Task: estimate the r2SCAN+rVV10 result for cubic HK3Te (Pm-3m).
Answer: mean Bader basin volume (K) 22.7 Å³, mean Bader basin volume (H) 15.6 Å³ and mean Bader basin volume (Te) 64.6 Å³

Task: estimate the r2SCAN result for Sc4ZnGa (C2/m).
Answer: mean Bader basin volume (Sc) 15.8 Å³, mean Bader basin volume (Zn) 27.1 Å³ and mean Bader basin volume (Ga) 29.5 Å³

Task: estimate the r2SCAN result for monoclinic CoPt8W2 (C2/m).
Answer: mean Bader basin volume (W) 12.6 Å³, mean Bader basin volume (Co) 10.3 Å³ and mean Bader basin volume (Pt) 16.2 Å³

Q: What does r2SCAN give for orthorhombic Al2GaGe2PtSc3 (Amm2)?
A: The mean Bader basin volume (Sc) is 11.6 Å³, the mean Bader basin volume (Pt) is 31.9 Å³, the mean Bader basin volume (Ga) is 17.0 Å³, the mean Bader basin volume (Al) is 8.4 Å³ and the mean Bader basin volume (Ge) is 28.2 Å³.

Task: estimate the r2SCAN result for tetragonal Al (aluminum) (I4/mmm).
Answer: mean Bader basin volume (Al) 16.4 Å³

Task: estimate the r2SCAN+U result for orthorhombic Ba2O4V (Pnma).
Answer: mean Bader basin volume (Ba) 24.0 Å³, mean Bader basin volume (V) 8.3 Å³ and mean Bader basin volume (O) 15.9 Å³

Task: estimate the r2SCAN result for Ir3S8 (R-3).
Answer: mean Bader basin volume (Ir) 15.3 Å³ and mean Bader basin volume (S) 17.2 Å³

Task: estimate the r2SCAN result for orthorhombic Al3MgZn2 (Immm).
Answer: mean Bader basin volume (Mg) 6.3 Å³, mean Bader basin volume (Zn) 24.4 Å³ and mean Bader basin volume (Al) 16.0 Å³

Task: estimate the r2SCAN result for orthorhombic O8TaTlV2 (Pnma).
Answer: mean Bader basin volume (Tl) 30.8 Å³, mean Bader basin volume (Ta) 9.0 Å³, mean Bader basin volume (V) 7.6 Å³ and mean Bader basin volume (O) 16.5 Å³

Q: What does r2SCAN give for tetragonal Ba3ScZn4 (P4/mmm)?
A: The mean Bader basin volume (Ba) is 29.8 Å³, the mean Bader basin volume (Sc) is 14.7 Å³ and the mean Bader basin volume (Zn) is 31.8 Å³.

Q: What does r2SCAN+U+rVV10 give for triclinic MnH10C8O12 (P-1)?
A: The mean Bader basin volume (Mn) is 10.0 Å³, the mean Bader basin volume (H) is 1.5 Å³, the mean Bader basin volume (C) is 7.3 Å³ and the mean Bader basin volume (O) is 16.5 Å³.

Q: What does r2SCAN give for Ba2AuZn5 (Cmcm)?
A: The mean Bader basin volume (Ba) is 26.5 Å³, the mean Bader basin volume (Au) is 33.4 Å³ and the mean Bader basin volume (Zn) is 20.5 Å³.

Task: estimate the r2SCAN result for TmCd2SbO6 (R3).
Answer: mean Bader basin volume (Tm) 12.0 Å³, mean Bader basin volume (Cd) 14.9 Å³, mean Bader basin volume (Sb) 8.9 Å³ and mean Bader basin volume (O) 13.0 Å³

Q: What does r2SCAN+rVV10 give for monoclinic C10H16Ag2Br4N4 (P21/c)?
A: The mean Bader basin volume (Ag) is 23.0 Å³, the mean Bader basin volume (C) is 9.9 Å³, the mean Bader basin volume (N) is 11.2 Å³, the mean Bader basin volume (H) is 5.8 Å³ and the mean Bader basin volume (Br) is 37.0 Å³.

Q: What does r2SCAN give for tetragonal CoLa2MgY (P4/mmm)?
A: The mean Bader basin volume (La) is 29.7 Å³, the mean Bader basin volume (Y) is 24.5 Å³, the mean Bader basin volume (Mg) is 42.1 Å³ and the mean Bader basin volume (Co) is 24.8 Å³.

Q: What does r2SCAN give for monoclinic Ba3Ga3In8 (C2/m)?
A: The mean Bader basin volume (Ba) is 28.1 Å³, the mean Bader basin volume (In) is 29.1 Å³ and the mean Bader basin volume (Ga) is 26.2 Å³.

Q: What does r2SCAN+rVV10 give for Ba4Gd2Cd3S10 (Cmc21)?
A: The mean Bader basin volume (Ba) is 26.2 Å³, the mean Bader basin volume (Gd) is 16.8 Å³, the mean Bader basin volume (Cd) is 19.1 Å³ and the mean Bader basin volume (S) is 30.2 Å³.

Q: What does r2SCAN give for tetragonal CaIr2Y2 (P4/mbm)?
A: The mean Bader basin volume (Ca) is 15.4 Å³, the mean Bader basin volume (Y) is 15.9 Å³ and the mean Bader basin volume (Ir) is 33.3 Å³.

Q: What does r2SCAN give for CaTa4O11 (P6322)?
A: The mean Bader basin volume (Ca) is 12.5 Å³, the mean Bader basin volume (Ta) is 8.9 Å³ and the mean Bader basin volume (O) is 13.7 Å³.

Q: What does r2SCAN+rVV10 give for trigonal CSSeTa2 (P3m1)?
A: The mean Bader basin volume (Ta) is 11.6 Å³, the mean Bader basin volume (C) is 11.9 Å³, the mean Bader basin volume (Se) is 24.8 Å³ and the mean Bader basin volume (S) is 23.0 Å³.

Task: estimate the r2SCAN result for cubic CoIr7 (Fm-3m).
Answer: mean Bader basin volume (Co) 9.3 Å³ and mean Bader basin volume (Ir) 14.6 Å³

Task: estimate the r2SCAN result for orthorhombic BaCdO4Sr2 (Cmcm).
Answer: mean Bader basin volume (Ba) 24.7 Å³, mean Bader basin volume (Sr) 17.0 Å³, mean Bader basin volume (Cd) 16.0 Å³ and mean Bader basin volume (O) 17.0 Å³

Q: What does r2SCAN+rVV10 give for cubic As2Sn (Pa-3)?
A: The mean Bader basin volume (Sn) is 20.3 Å³ and the mean Bader basin volume (As) is 25.6 Å³.

Q: What does r2SCAN give for tetragonal Co2RhTa (P4/mmm)?
A: The mean Bader basin volume (Ta) is 12.4 Å³, the mean Bader basin volume (Co) is 11.7 Å³ and the mean Bader basin volume (Rh) is 15.9 Å³.

Q: What does r2SCAN give for tetragonal RhTi2V2 (I4/mmm)?
A: The mean Bader basin volume (Ti) is 10.9 Å³, the mean Bader basin volume (V) is 14.9 Å³ and the mean Bader basin volume (Rh) is 21.2 Å³.

Q: What does r2SCAN give for orthorhombic InIr6Sc5 (Immm)?
A: The mean Bader basin volume (Sc) is 9.3 Å³, the mean Bader basin volume (Ir) is 22.9 Å³ and the mean Bader basin volume (In) is 14.6 Å³.

Task: estimate the r2SCAN result for GdFeO3-type BiO3Rh.
Answer: mean Bader basin volume (Bi) 15.9 Å³, mean Bader basin volume (Rh) 11.9 Å³ and mean Bader basin volume (O) 11.0 Å³

Task: estimate the r2SCAN result for monoclinic Ca2O5S (C2/m).
Answer: mean Bader basin volume (Ca) 13.2 Å³, mean Bader basin volume (S) 3.4 Å³ and mean Bader basin volume (O) 15.8 Å³

Q: What does r2SCAN give for ZnMn3N2 (P63/mmc)?
A: The mean Bader basin volume (Zn) is 16.4 Å³, the mean Bader basin volume (Mn) is 9.8 Å³ and the mean Bader basin volume (N) is 10.2 Å³.

Q: What does r2SCAN give for orthorhombic O5Sr2Te (Cmcm)?
A: The mean Bader basin volume (Sr) is 18.8 Å³, the mean Bader basin volume (Te) is 9.1 Å³ and the mean Bader basin volume (O) is 17.3 Å³.

Q: What does r2SCAN give for tetragonal LaNiP2Ru (I-4m2)?
A: The mean Bader basin volume (La) is 21.6 Å³, the mean Bader basin volume (Ni) is 11.5 Å³, the mean Bader basin volume (Ru) is 16.1 Å³ and the mean Bader basin volume (P) is 18.2 Å³.

Q: What does r2SCAN give for LaMnPdSi2 (I-4m2)?
A: The mean Bader basin volume (La) is 21.0 Å³, the mean Bader basin volume (Mn) is 13.4 Å³, the mean Bader basin volume (Pd) is 20.2 Å³ and the mean Bader basin volume (Si) is 18.9 Å³.